r²SCAN+rVV10 shifted to the HSE06 gap gives Cs2SeI4 in I4/mmm a refractive index at 589 nm (across c) of 2.60 and a refractive index at 589 nm (along c) of 1.74.

r2SCAN meta-GGA gives tetragonal In2Ni9W in P4/mmm, no. 123 a states at Fermi level with spin-orbit coupling of 0.25 per eV per atom.

r2SCAN meta-GGA predicts that orthorhombic Ag4Au4Ba3 in Immm, no. 71 has a resistivity times mean free path along worst axis of 43.6 ×10⁻¹⁶ Ω m².

r2SCAN meta-GGA predicts that tetragonal GaLa4Mg3 in P4/mmm, no. 123 has a permittivity at 633 nm (ε1) of -6.6 and a permittivity at 633 nm (ε2) of 19.

r2SCAN meta-GGA gives tetragonal AuGdPdSi2 in I-4m2, no. 119 a mean Bader basin volume (Gd) of 17.3 Å³, a mean Bader basin volume (Pd) of 18.7 Å³, a mean Bader basin volume (Au) of 21.6 Å³ and a mean Bader basin volume (Si) of 15.7 Å³.

r²SCAN+U gives YbU(BO3)2 in R-3 a plasma frequency of 0.44 eV, a rms Fermi velocity of 0.28 ×10⁵ m/s, a resistivity times mean free path of 77.9 ×10⁻¹⁶ Ω m², a lowest plasma frequency of 0.41 eV, a highest plasma frequency of 0.50 eV and a resistivity times mean free path along best axis of 66.0 ×10⁻¹⁶ Ω m².

r2SCAN meta-GGA predicts that antimony-121 Mössbauer spectra of trigonal RhSb2Sc in P-3m1, no. 164 has an isomer shift against InSb (Sb) of 1.07 mm/s, a quadrupole coupling (Sb) of -3.06 mm/s, a field gradient Vzz (Sb) of 6.97 ×10²¹ V/m² and a field gradient's asymmetry (Sb) of 0.00.

r2SCAN meta-GGA gives monoclinic Ba4LaO12Pt3 in C2/m, no. 12 a states at the Fermi level of 0.41 per eV per atom.

r²SCAN shifted to the HSE06 gap gives orthorhombic Ba2O5Sc2 in Pbam, no. 55 a refractive index at long wavelengths of 1.97, an electronic permittivity of 3.88, a refractive index at 589 nm of 2.01, a birefringence at long wavelengths of 0.020, a birefringence at 589 nm of 0.022 and a Abbe number of 35.

r2SCAN meta-GGA predicts that orthorhombic GaSn2Y3 in Pnma, no. 62 has a nearest neighbours (Ga–Sn) of 2.73 Å and a nearest neighbours (Y–Ga) of 2.97 Å.

r²SCAN+rVV10 shifted to the HSE06 gap gives orthorhombic BrF in P212121, no. 19 a refractive index at 589 nm (along a) of 2.26, a refractive index at 589 nm (along b) of 2.09 and a refractive index at 589 nm (along c) of 1.71.

r2SCAN meta-GGA gives orthorhombic AgAu6Mg5 in Immm, no. 71 a colour CIELAB (L*) of 94, a colour CIELAB (a*) of -1, a colour CIELAB (b*) of 0.00 and a colour CIELAB (C*) of 1.